ScZrTc$_{4}$ (F-43m); r2SCAN; calculated density: 8.65 g/cc; energy relative to competing phases: 32 meV/atom; cohesive energy: 6.11 eV atom⁻¹; electronic DOS g(E$_{F}$): 1.10 per eV per atom
HgSb$_{2}$ (P-3m1); r2SCAN+rVV10; current spin polarization P (majority minus minority): 0.00 %; RMS Fermi velocity v$_{F}$,rms: 10.50 10⁵ m/s; ω$_{p}$,min over all directions: 5.47 eV; resistivity × mean free path (ρλ): 16.8 10⁻¹⁶ Ω m²; ρ × λ (best axis): 14.7 10⁻¹⁶ Ω m²; resistivity × electron MFP, worst axis: 18.1 10⁻¹⁶ Ω m²
ordered ZnGe$_{0.5}$Si$_{0.5}$Sb$_{2}$ (I-4); HSE06; net magnetization: 0.00 Bohr magnetons per atom
Na$_{6}$LaSb$_{3}$ (R-3m), temperature: 300; r2SCAN; r2SCAN Boltzmann-transport lattice thermal conductivity κ$_{l}$ along the best-conducting direction at 300 K: 0.85 W/(m K); r2SCAN-BTE orientationally averaged lattice thermal conductivity at 300 K in the isotopically pure limit: 0.80 W/(m K); τ$_{4ph}$⁻¹/τ$_{tot}$⁻¹ for heat-carrying modes (r2SCAN-BTE, T = 300 K): 20.0 %; mean free path above which phonons carry half of the heat at 300 K (Boltzmann transport, r²SCAN): 5.6 nm; lattice thermal conductivity along the a axis at 300 K from the Boltzmann transport equation with r2SCAN: 0.85 W/(m K); κ$_{L}$ along b at 300 K (r2SCAN, phonon BTE): 0.85 W/(m K)
Ga$_{9}$ON$_{7}$ (P3m1); r2SCAN; spectral width of the hyperbolic region: 0.34 eV; C*$_{ab}$: 20; L* value: 56; redness (a*): -8; yellowness (b*): 18; minimum plasma frequency over polarization directions: 0.29 eV
V$_{5}$P$_{3}$N (P6$_{3}$/mcm); r2SCAN; RMS Fermi velocity v$_{F}$,rms: 2.10 10⁵ m/s; plasma frequency along the a axis: 2.07 eV; unscreened plasma frequency along b: 2.07 eV; plasma frequency along the c axis: 3.08 eV
PbBi$_{2}$Si$_{3}$O$_{9}$(TeO$_{3}$) (P2$_{1}$3), (111) surface plane; r2SCAN; surface energy per unit area: 1.02 J/m2
Ba$_{3}$Ga$_{3}$N$_{5}$ (C2/c); HSE06; net magnetization: 0.00 Bohr magnetons per atom
AlZr$_{6}$N$_{4}$ (Cmcm); r2SCAN; calculated density: 6.61 g/cc; energy relative to competing phases: 51 meV/atom; cohesive energy: 6.68 eV atom⁻¹; electronic DOS g(E$_{F}$): 0.37 per eV per atom
Hf$_{4}$CN$_{3}$ (R-3m), compare: mixture; PBEsol against the same mixture relaxed again; energy above the competing phase assemblage at the GGA-PBEsol level: 14 meV/atom
Sr$_{3}$AuSi$_{5}$ (P-62m); r2SCAN, with independent particles; film k at 365 nm: 2.55; real part of the film's complex refractive index at 365 nm: 2.37
ordered Mg$_{0.4}$Zn$_{0.6}$TiO$_{3}$ (Cc); r2SCAN+U; calculated VBM–CBM gap: 3.49 eV
LiPdH (P4/mmm); r2SCAN; shear modulus G: 41 GPa; Young's modulus: 108 GPa
ErNi2P2 (0 0 1) (I4/mmm), non-spin-polarized; r2SCAN; vacuum work function: 2.89 eV
Nb3Fe4ZnSb4 (R3m); r2SCAN; ΔH$_{f}$: -0.09 eV atom⁻¹
HgSb (Pbca); r2SCAN+rVV10; ΔH$_{f}$: 0.04 eV atom⁻¹
VOF (I4/m); r2SCAN+U; ΔH$_{f}$: -2.81 eV atom⁻¹
Mn$_{2}$Al (I4/mmm); r2SCAN; maximum atomic magnetic moment μ$_{max}$: 3.13 Bohr magnetons; saturation magnetic polarisation J$_{s}$: 0.00 T; absolute spin polarisation at the Fermi level: 0.00 %; energy change from FM to the most stable non-FM ordering: -41 meV per magnetic atom
Ba2Pb (C2/m); HSE06 with spin-orbit coupling; HSE06 band gap including spin–orbit coupling: 0.00 eV; signed inversion gap at the HSE06 level (positive if normal, negative if inverted): -0.78 eV; HSE06 topologically non-trivial gap: 0.00 eV
AsP (P3m1); r2SCAN+D4; mean atomic volume: 23.6 A^3/atom
ZrPd5Si (P4/mmm); r2SCAN; calculated density: 9.86 g/cc; energy relative to competing phases: -16 meV/atom; cohesive energy: 5.20 eV atom⁻¹; electronic DOS g(E$_{F}$): 0.25 per eV per atom
Ca$_{2}$Al$_{2}$SnSi$_{6}$O$_{18}$(OH)$_{2}$·2H$_{2}$O (P2$_{1}$/c); Boltzmann equation in r2SCAN; proportion of κ$_{L}$ due to wave-like phonon tunnelling at 300 K (Boltzmann equation, r2SCAN): 28.00 %; average relative linewidth ⟨Γ/ω⟩ at 300 K from the r2SCAN phonon Boltzmann equation: 4.00 %
TaZn$_{2}$Al (P4/mmm); r2SCAN; B$_{0}$: 145 GPa
MgCr2O4 (Fd-3m), (311) surface; r2SCAN; surface energy per unit area: 2.03 J/m2